First-principles data

When a Ga atom (neighbours O at 1.83, 1.86, 1.89 and 1.91 Å; nearest metal In at 3.10 Å; 3.9 Å from the defect) at an O vacancy (charge +2; the missing O was bonded to 2 In and 1 Ga; nearest metals Ga at 2.0 Å, In at 2.4 Å, Zn at 2.8 Å, Ga at 2.8 Å and In at 2.8 Å) in InGaZnO$_4$ in a low-density amorphous state at 4.75 g/cm³ is calculated with LAK on r²SCAN geometries (remark: such values missed their lab check; a learned potential made the glass; includes a lasting rearrangement of the glass), the nuclear quadrupole coupling constant C_Q of ⁷¹Ga is 14.4 MHz and the electric-field-gradient (EFG) asymmetry η is 0.36.